According to r²SCAN+rVV10, CsBaBr3 (Pnma) has a ΔE$_{f}$ of -2.29 eV atom⁻¹.